Calculated properties

- a-InGaZnO4 at a low density of 5.53 g/cm³, O atom (bonded to 1 In, 1 Ga and 1 Zn; 2.69 Å from the defect) at an O vacancy (charge 0; the missing O was bonded to 2 In and 1 Ga; nearest metals Ga at 1.8 Å, In at 1.8 Å, In at 2.7 Å, Ga at 2.9 Å and Zn at 3.3 Å): r2SCAN (remark: not checked against measurements; a learned potential made the glass; with the core hole its sign may differ) O 1s binding energy shift in the initial-state approximation, relative to the O mean in the pristine film -0.60 eV, O 1s binding energy shift in the initial-state approximation, relative to the same atom without the defect 0.06 eV
- AlMeCl2 adsorbed on bare Si(100), with buckled dimers (p(2×2)), coverage 0.85 per nm², reacted: split into AlCl2 (on Si) and CH3 (on Si), 1 Al-C bond opened: ωB97M-V//r²SCAN+rVV10 (remark: the same calculation in r2SCAN+rVV10 missed its lab check; counts from the monomer, though the vapour can be largely dimers; other products may be lower) reactive chemisorption energy, gas-phase reference (negative = exothermic) -2.66 eV
- gas-phase oxidative addition Rh(acac)(cod) + HI → RhH(acac)(cod)I, acac: acetylacetonate, cod: 1,5-cyclooctadiene: ωB97M-V//ωB97X-D3(BJ) (remark: this method missed its lab check on transition metals' reaction enthalpies) ΔH of reaction at 298 K -33.8 kJ/mol, ΔG_rxn (100 °C, 1 bar) 23.8 kJ/mol, ΔG_rxn (200 °C, 1 bar) 39.6 kJ/mol, ΔG_rxn (300 °C, 1 bar) 55.5 kJ/mol, ΔG_rxn (400 °C, 1 bar) 71.4 kJ/mol
- a-In–Ga–Zn–O with cation ratio In:Ga:Zn = 1:3:6, Zn atom (bonded to 4 O; to 5 O without the defect; 2.01 Å from the defect) at an O vacancy (charge +2; the missing O was bonded to 1 Ga and 3 Zn; nearest metals Zn at 2.0 Å, Zn at 2.5 Å, Zn at 2.7 Å, Ga at 2.8 Å and Ga at 3.1 Å): r2SCAN (remark: such values missed their lab check; a learned potential made the glass; includes a lasting rearrangement of the glass) zinc-67 quadrupolar coupling C_Q -14.0 MHz, electric-field-gradient (EFG) asymmetry η 0.15
- YAl3N4 (Cm, #8), hydrogen interstitial, ordered phase of the alloy: DD-RSH-CAM (remark: a lower state may be missing; this method missed its lab check) highest stable charge state 1 e, lowest stable charge state -1 e
- Ge (Fd-3m, #227), coherent twin interface on the (111) plane, hole concentration 10×10²⁰ cm⁻³: LDA on r²SCAN geometries (remark: not checked against measurements) fault energy per unit area 30.3 mJ/m²
- amorphous In-Ga-Zn oxide (In:Ga:Zn = 1:1:2), In atom (neighbours O at 2.06, 2.12, 2.13, 2.13 and 2.27 Å; nearest metal Zn at 2.90 Å), defect-free, quenched sample 2: HSE06 ΔSCF on r²SCAN geometries (remark: not checked against measurements; a learned potential made the glass) In 3d binding energy relative to the average for indium in the defect-free film -0.22 eV
- wurtzite AlN with Be on 16.7% of the cation sites and Hf on 16.7% of the cation sites, stress-free, one quasi-random Al32Be8Hf8N48 cell: PBEsol (remark: the same calculation in r2SCAN+rVV10 missed its lab check) ε∞ (E ⊥ c) 5.34, high-frequency dielectric constant parallel to the c axis 5.63
- reaction Ir(acac)3(g) + 3/2 Si2H6(g) → Ir(s) + 3 SiH3OC(CH3)(CHC(CH3)(O))(g), acac: acetylacetonate: rev-vdW-DF2 (remark: this method missed its lab check, putting depositions too far uphill) ZPE-uncorrected reaction energy (electronic energies only) -2.00 eV, Δ_rG at 200 °C, p_i = 1 bar for every gas -2.59 eV, Δ_rG at 300 °C, p_i = 1 bar for every gas -2.71 eV, Δ_rG at 400 °C, p_i = 1 bar for every gas -2.83 eV
- hydroxylated bixbyite In2O3(111), with 3.4 bridging OH per nm², surface O atom (bonded to 4 In; 2.2 Å below the surface's top heavy atom; one of 3 alike): PBEsol ΔSCF on r²SCAN+rVV10 geometries O 1s CEBE (vs. vacuum, calibrated to one measured line) 533.79 eV, O 1s BE shift from the substrate signal -0.26 eV
- RuH(PF3)4/RuAl(100) (Al-terminated): optB88-vdW//rev-vdW-DF2 (remark: the same calculation in rev-vdW-DF2 missed its lab check; some starts fell apart, so it may be short-lived) ΔE_form (ref. Ru(s), HF(g), PH3(g), H2(g)) -10.04 eV
- non-crystalline In-Ga oxide of metal composition In:Ga = 2:1, O atom (bonded to 2 In and 1 Ga; 2.56 Å from the defect) at an O vacancy holding one H (charge +1; as H on metal; the missing O was bonded to 1 In and 2 Ga; nearest metals Ga at 2.1 Å, Ga at 2.5 Å, In at 3.1 Å, Ga at 3.2 Å and Ga at 3.6 Å): r2SCAN (remark: such values missed their lab check; a learned potential made the glass) C_Q(¹⁷O) 4.80 MHz, electric-field-gradient (EFG) asymmetry η 0.72
- GaAs (F-43m), C on As's site at the As core of the 30° Shockley partial, Burgers vector 1/6⟨112⟩, line along ⟨110⟩, glide plane (111), core structure: glide set, with its core atoms paired along the line, one defect per 16.0 Å of line: r2SCAN d_NN(C) at the dislocation core, q = -1 2 angstrom, Löwdin Q(C), core site, charge state -1 -0.77 e, distance r from the core center, most stable site, charge state -1 4.4 angstrom, percentage excess in Voronoi volume, in the pristine core, at its preferred site in charge state -1 -4.8 %
- MoC (P-6m2, #187), hydrogen interstitial, lowest-energy site, H coordinated by 3 Mo and 6 C: r2SCAN QTAIM atomic charge q(H) -0.33 e, QTAIM atomic basin volume of H 2.9 Å^3
- acidic Ga–P hydrolysis (cluster: GaCl2(H2O)-PH2, model for: GaP, etchant: aq. H3O⁺), hydrolysis reaction, 3 additional explicit waters, etchant concentration 1 mol/L: ωB97M-V/C-PCM//B3LYP-D4 (remark: this method missed its lab check; the change with temperature is unreliable; the metal has fewer neighbors than in many solids, so may react far more easily than its film; the metal may hold too few waters; ωB97M-V's barriers on metals are below measured ones) base-10 logarithm of the per-bond Eyring rate in s⁻¹ at 80 °C and an etchant concentration of 1 mol L⁻¹ 2.7, base-10 logarithm of the per-bond Eyring rate in s⁻¹ at 160 °C and an etchant concentration of 1 mol L⁻¹ 2.6
- a-In–Ga–Zn–O with cation ratio In:Ga:Zn = 10:1:1, O atom (of a hydroxyl; neighbours Ga at 1.89 Å (which has 5 O), In at 2.18 Å (5 O); H at 0.976 Å; 0.98 Å from the defect) at interstitial H (charge -1; as a hydroxyl; nearest metals Zn at 2.3 Å, Ga at 2.4 Å, In at 2.6 Å, In at 2.6 Å and In at 2.9 Å): r²SCAN ΔSCF (remark: a learned potential made the glass; it may ionize in a larger cell; metals trap two of the electrons, and in HSE06 such forms are almost never as stable as charge +1; includes a lasting rearrangement of the glass; without the cell's charged background, about 0.2 eV higher per unit of positive charge) O 1s binding energy relative to the average for oxygen in the defect-free film 1.81 eV
- ZrSiO4 (I4_1/amd, #141), oxygen divacancy (V(O)–V(O)), most stable geometry for each charge state: HSE06 (remark: an unsure charge correction; not checked against measurements) relaxation volume for q = +4, E_F at the VBM 5.4 Å^3, charge-state +4 relaxation volume, Fermi level pinned to the conduction band edge 23.1 Å^3
- clean (111) surface of Rh, reaction HfCl4 → HfCl3* + Cl* (dissociative adsorption), 0.99 nm² supercell: r²SCAN+rVV10 (remark: r2SCAN+rVV10's magnetism here may be an artefact) Bader charge of the reacting Rh atom at the transition state -0.08 e, Bader charge of the reacting Hf atom at the transition state 2.12 e, Bader charge of the reacting Cl atom at the transition state -0.49 e
- diffusion of Ni along the fcc Ag Σ5 (210)[001] symmetric tilt GB: PBEsol (remark: the same calculation in r2SCAN missed its lab check; may depend on the cell's width) energy of the segregated solute minus that at its most stable site in bulk Ag -0.29 eV
- amorphous Al2O3 on single-layer MoS2, Al atom (bonded to 6 O at 1.83 to 1.97 Å; 5.9 Å into the amorphous Al2O3 from the interface) in a stack: HSE06 on HSE06+D3(BJ) geometries (remark: one small model of the interface) ground-state intrinsic atomic orbital charge q_IAO of Al 1.26 e
- gaseous Zn(iPr)2, name: diisopropylzinc: PBE0-D3(BJ)//ωB97X-D3(BJ) (remark: not checked against measurements) adiabatic ionization energy 7.37 eV
- gas-phase dissociative ionization e⁻ + GeMeI → GeMe⁺ + I + 2 e⁻: ωB97M-V//ωB97X-D3(BJ) (remark: not checked against measurements) thermodynamic threshold (T = 0 K) 9.69 eV
- RuCp2 adsorbed on bare monoclinic WO3(001), non-dissociative adsorption, θ = 0.92 nm⁻²: r²SCAN+rVV10 (remark: the gap nearly closes, so it's sensitive to the cell and method) shortest nonbonded distance from C of the adsorbed species to W of the substrate surface 3.12 angstrom, largest change in Ru-C bond length on adsorption 0.014 angstrom
- (111) face of aluminum with one oxygen atom incorporated substitutionally in its first atomic layer, optimized geometry has O off its nominal site: RPBE on rescaled rev-vdW-DF2 geometries (remark: the same calculation in rev-vdW-DF2 missed its lab check on pure metals; metastable, as the impurity lies lower away from the site) formation energy of substitutional O on the Al site relative to H2O(g) − H2(g) and Al(s) -0.52 eV, segregation energy relative to the equivalent site 4.7 Å below the surface (negative if this site is favored) -0.38 eV
- (Gd, Ta):HfO2, antipolar orthorhombic Pbca, Gd/(all cations) = 12.5%, Ta/(all cations) = 12.5%, fully relaxed, single Hf24Gd4Ta4O64 SQS: HSE06 on r²SCAN+rVV10 geometries (remark: not checked against measurements; 4f levels left out) calculated E_g (counting any defect levels) 5.0 eV
- amorphous Al2O3 on amorphous InGaZn4O7, O atom (bonded to 2 Al at 1.80 to 1.88 Å and 1 Zn at 1.90 Å; 2.8 Å from the defect's centre; 0.1 Å into the amorphous InGaZn4O7 from the interface) at C on O's site with added H (charge +4; spin moment 1 μB; 1.6 Å into the amorphous InGaZn4O7 from the interface) in a stack: r²SCAN ΔSCF on HSE06 geometries (remark: atoms' shifts narrowly missed their lab check; one small model of the interface; the mean of any spin-split line; includes a wider rearrangement of the stack; a lower structure may be missing) O 1s chemical shift from the average binding energy in the bulk-like region of the amorphous InGaZn4O7 in the absence of the defect 0.90 eV
- Ru(10-15) with adsorbed cyclo-C(C)CCHCHCHCH: rev-vdW-DF2 net adsorbate charge (Bader partitioning of the electron density) -1.12 e, work function shift on adsorption at 1 adsorbate per 1.35 nm² -0.45 eV, ω_max of the adsorbate (harmonic) 3092 cm-1
- α-cristobalite SiO2(101) surface with 4.9 Si-CH3 groups per nm², O atom (in O3; bonded to O, and to Si of the surface) of reacted O3 (turned into CH3O3 (with CH3 from the slab, on Si)), surface coverage 0.61 nm⁻²: HSE06 ΔSCF on r²SCAN+rVV10 geometries (remark: its lab check passed, but had no case like this; other products may be lower; less sure, as electrons probably drifted into a level that the hole pulls down) E_B(O 1s) (adsorbate-free surface E_vac = 0, calibrated to one experimental line) 538.01 eV, O 1s BE shift from the substrate signal 1.26 eV
- gas-phase reaction SbHCl2 → SbCl2 + H: PBE0-D3(BJ) BDE_298 248.2 kJ/mol, entropy of reaction at 298 K and 1 bar 111 J/(mol K)
- AuAl (P2_1/m, #11), Au-rich by 0.2 at.%, β = 92°: PBEsol + transition-state theory with r²SCAN vibrations (remark: the same calculation in r2SCAN missed its lab check on diffusion in compounds; a lower path may exist) Arrhenius activation energy at 300 °C of the net-transport (not tracer) diffusivity of Au (across (001)) 1.42 eV, log10 of the net-transport (not tracer) diffusivity of Au in cm²/s at 100 °C (across (001)) -23.6, log10 of the net-transport (not tracer) diffusivity of Au in cm²/s at 300 °C (across (001)) -16.9, log10 of the net-transport (not tracer) diffusivity of Au in cm²/s at 400 °C (across (001)) -15.0
- BPSG dielectric containing three boron and two phosphorus atoms per 14 silicon atoms (represented by Si28B6P4O75), reaction B-O + H2 → B-H + H-O of one molecule with one B-O bond, transition state of attack on B bonded to 3 O at one representative 1.37 Å bond, leaving O bonded to 1 B and 1 Si, 138° bond angle at that O: r²SCAN+rVV10 (remark: the glass is a bond-switching model) attacked-B Bader charge 2.36 e, Bader charge on the leaving O atom -1.53 e, atoms-in-molecules (AIM) net charge of the molecule's attacking hydrogen -0.54 e, atoms-in-molecules (AIM) net charge of the transferred hydrogen 0.51 e
- α-SnO (P4/nmm, #129), substitutional sodium impurity at the tin site: HSE06 + a hydrogenic model with r²SCAN's band mass (remark: an unsure finite-size correction; this method missed its lab check) trap level E_t − E_v (-1/0) 0.11 eV, trap depth E_c − E_t (-1/0) 0.23 eV